Simulation summary

## CoCp(CO)2 adsorbed on a free monolayer of MoS2, coverage 0.72 per nm², intact
r²SCAN+rVV10 results
d_min(Co_ads···S_surf), nonbonded: 3.88 Å
largest Δd(Co-C) on adsorption: 0.043 Å
largest change in C-C bond length on adsorption: 0.024 Å

## amorphous In-Ga-Zn-O (In:Ga:Zn = 4:2:3), O atom (neighbours Ga at 1.82 Å (which has 4 O), Ga at 1.93 Å (5 O), In at 2.19 Å (5 O); 3.68 Å from the defect) at interstitial H (charge -1; as H on metal; nearest metals In at 1.8 Å, In at 2.1 Å, Zn at 2.5 Å, Ga at 2.5 Å and Zn at 3.2 Å)
LAK ΔSCF on r²SCAN geometries results
remark: not checked against measurements; a learned potential made the glass; usually not the lowest form at this charge; without the cell's charged background, about 0.2 eV higher per unit of positive charge
O 1s core-level shift (CLS) from the mean O binding energy in the pristine film: -0.17 eV

## gaseous SiMe(OH), name: hydroxo(methyl)silicon
CCSD(T)//ωB97X-D3(BJ) results
remark: not checked against measurements
IP_vert: 8.64 eV
adiabatic ionization potential: 8.24 eV

## H-covered GaP(001)-2×2, reaction AsH3(g) + H* → AsH2* + H2(g) (exchange with a surface group; the molecule's H atom bonds to the surface group's H atom, and the rest of the molecule stays on the surface) at a surface P atom, one H on each dimer, 1.18 nm² cell
HSE06-D3(BJ)//r²SCAN+rVV10 results
remark: not checked against measurements
reactant adsorption energy (negative if bound): -0.41 eV
reaction energy after desorption of the gaseous product, relative to the separated reactants: 0.35 eV
product-complex energy relative to the separated reactants (products adsorbed, not yet desorbed): 0.27 eV
desorption energy of the gaseous product: 0.08 eV

## amorphous In-Ga-O with In:Ga = 3:1, O atom (neighbours In at 2.12 Å (which has 5 O), In at 2.13 Å (5 O), In at 2.21 Å (5 O), In at 2.44 Å (6 O); 1.59 Å from the defect) at an O vacancy (charge +2; the missing O was bonded to 3 In; nearest metals In at 2.3 Å, In at 2.4 Å, In at 2.5 Å, In at 2.8 Å and Ga at 3.7 Å)
HSE06 ΔSCF on r²SCAN geometries results
remark: not checked against measurements; a learned potential made the glass; without the cell's charged background, about 0.2 eV higher per unit of positive charge
O 1s core-level shift (CLS) from the mean O binding energy in the pristine film: 0.46 eV

## elementary step CH2CO* + O* → CHCO* + OH* on Ni(111)
rev-vdW-DF2 results
C–H distance in the transition state, breaking bond: 1.45 Å
H–O distance in the transition state, forming bond: 1.25 Å
abs(ν_imag) at the TS, rigid slab: 1556 cm^-1
net atomic Bader charges summed over the adsorbate in the transition state: -1.31 e
ZPE difference between transition state and initial state: -0.15 eV

## amorphous HfO2 network, reaction Hf-O + CH3OH → Hf-OCH3 + H-O of one molecule with one Hf-O bond, at one 2.2 Å bond picked as typical, with the attacked Hf bonded to 8 O, and the leaving O to 3 Hf at angles of 103° and 144° to the bond
PBE0-D3(BJ) on r²SCAN+rVV10 geometries results
remark: the same calculation in r2SCAN+rVV10 missed its lab check on reaction energies; a learned potential made the glass; other bonds change too; the search is unsure in glasses with a metal; the attacked bond doesn't fully break
ΔE_rxn (vs. free molecule + empty glass, negative = favourable): 3.07 eV

## the gas-phase dissociative electron attachment e⁻ + PH2(NMe2) → PH2 + NMe2⁻
CCSD(T)//ωB97X-D3(BJ) results
remark: not checked against measurements
thermochemical threshold at 0 K: 2.29 eV

## Ag (metallic silver) in Fm-3m, #225, substitutional P on the Ag site at the maximum of the generalized stacking fault energy (GSFE) curve for 1/6[11-2] slip on the (111) plane
r²SCAN results
Bader charge of P at the site nearest the fault plane: -0.49 e
nearest-neighbour distance of P at the site closest to the fault plane: 2.806 Å
Q_Bader(P), far from the fault: -0.49 e
shortest interatomic distance to P at a site far from the fault: 2.892 Å
defect relaxation volume away from the fault, in the bulk-like region: -1.2 Å^3

## La-doped polar orthorhombic Hf0.5Zr0.5O2 (Pca2₁) with La on 6.25% of cation sites and charge-compensating vacancies on 1.56% of O sites, (001) film at 0% biaxial strain, one quasi-random Hf15Zr15La2O63 cell
r²SCAN+rVV10 results
mass density ρ: 8.096 g/cm³
effective polar-mode frequency: 296 cm^-1

## CH3C_ads → CH3_ads + C_ads on Ni2Si(100) (δ phase, Ni surface termination, Miller indices for b < a < c)
harmonic transition-state theory on rev-vdW-DF2 results
remark: this method missed its lab check on barriers
log10 of the forward rate coefficient in s⁻¹ at 200 °C: 0.3
log10 of the forward rate coefficient in s⁻¹ at 300 °C: 2.7
log10 of the forward rate coefficient in s⁻¹ at 400 °C: 4.3
log10 k_b (s⁻¹ per site, unit coverages) at 300 °C: 8.6

## La-doped wurtzite Al0.75Sc0.25N with La on 16.7% of cation sites, stress-free, one quasi-random Al28Sc12La8N48 cell
HSE06 results
remark: this method missed its lab check
calculated E_g (counting any defect levels): 3.31 eV